First-principles data

compound & space group & case & theory & remark & theoretical bandgap [eV] & lab value \\
\hline
silver thiogallate & Pmn21, orthorhombic & - & vdW-DF3-opt1 & - & 0.00 & AgGaS2 (phase not stated): band gap = 2.7 eV (direct) \\
(110) Hf2Au3Cu surface & P4mm, tetragonal & 9.8 Å thin film & DFT-PBEsol & - & 0.00 & - \\
BaCaTe4 & P4/nbm & - & DFT (LDA) & doubtful: the gap is so narrow that the bands may be crossed or inverted & 0.14 & - \\
(100) Cs2Rb2OAt2 surface & I4/mmm, tetragonal & 11.3 Å thin film & DFT (LDA) & - & 0.80 & - \\
Zn6S5Se & P31m, trigonal & - & DFT (LDA) & - & 1.66 & - \\
(001) nickel metasilicate surface & C2/c, monoclinic & 9.7 Å thin film & DFT-HSE06 & doubtful: the cells may differ in a second way, such as a distortion that only some of them made, so their differences needn't come from the stated change & 3.51 & - \\
(110) HfZrGa2 surface & I41md, tetragonal & 8.1 Å thin film & HISS & - & 0.00 & - \\
Cu2ZnGeS4 & C2 & - & DFT-HSE06 & - & 1.91 & Cu2ZnGeS4 (orthorhombic, Pmn21): band gap = 2.0 eV \\